Computed values

We ran DFT (PBE) on AlGaIn₂S₂Se₄ (P1) and found that its ΔE_mix vs. R3 In₂GaAlSe₆ and R3 In₂GaAlS₆ is 8.634 meV per atom.